Simulation summary

When Ag at the Ti position (site 2 of 3) in Ti<sub>6</sub>HfSiC<sub>4</sub> in P-6m2, no. 187 (sublattice concentration 1/24) is calculated with r2SCAN+SOC, the density of states within about 0.4 eV of the Fermi energy is 0.431 states/eV per atom. When neutral antisite Cu on the Co sublattice in Ni<sub>2</sub>Co<sub>3</sub>CuS<sub>8</sub> in R3m, no. 160 (28-atom supercell, elemental reference states) is calculated with LDA (remark: doubtful: it includes the strain energy of another functional's geometry), the defect formation energy is 1.44 eV. We ran HSE12 on Ga<sub>3</sub>AlP<sub>2</sub>Sb<sub>2</sub> in Pm, no. 6 and found that its calculated band gap is 0.88 eV. When In at the Ge position in Mn<sub>6</sub>Ge<sub>2</sub>P in P-62m, no. 189 (sublattice concentration 1/6) is calculated with PBEsol, the density of states within about 0.4 eV of the Fermi energy is 0.868 states/eV per atom, the near-E<sub>F</sub> spin polarization is 42.47 %, the M<sub>tot</sub> per cell is 26.73 μ_B and the maximum site-projected spin moment is 2.792 μ_B. We ran r2SCAN on Y<sub>3</sub>SbO<sub>7</sub> in Cmcm, no. 63 and found that its cell parameter a is 7.422 Å, its unit-cell parameter b is 10.49 Å and its lattice parameter c is 7.462 Å. We ran HSE06 on Sn at the Ga position in GaCuBr<sub>4</sub> in I-4, no. 82 (12.5% Sn-doped) and found that its cell parameter a is 6.121 Å, its lattice parameter c is 10.64 Å, its ⟨d⟩ from the doped site to its 4 NNs is 2.650 Å and its relative change in mean atomic volume is 2.001 %. When InPd<sub>7</sub>Sb<sub>2</sub> in I4/mmm, no. 139 is calculated with HSE06 (remark: doubtful: it includes the strain energy of another functional's geometry), the E<sub>f</sub> is -0.63 eV/atom. When CuIrMg<sub>4</sub> in P4/mmm, no. 123 is calculated with PET-OMat-S (machine-learned potential), the E<sub>f</sub> is -0.19 eV/atom. When a film with its surfaces parallel to the (10-10) planes of AlFe<sub>3</sub> (thickness ≈ 9 Å, indexed as {10-10} in the underlying hexagonal cell, Ru substituted for the outermost Fe) is calculated with MS-B86bl, the net spin moment is 1.47 μB per atom. We ran PBEsol on LiNbO3-type TiMgO<sub>3</sub> and found that its calculated width of the largest electronic gap close to E<sub>F</sub> is 3.432 eV and its calculated energy gap between occupied and unoccupied states is 3.432 eV. Experiment gives TiMgO3 (R-3) a band gap of 3.7 eV (298 K). When selenium replacing oxygen (site 4 of 4) in monoclinic Cu₂O₁₀P₂U in C2/m, no. 12 (substituted fraction x = 1/20) is calculated with HSE06, the calculated energy gap between occupied and unoccupied states is 1.937 eV, the M<sub>tot</sub> per cell is 0.000 μ_B and the maximum site-projected spin moment is 0.787 μ_B. When SnZrNb2S8 in P2/m is calculated with SG4, the density of states within about 0.4 eV of the Fermi energy is 0.432 states/eV per atom.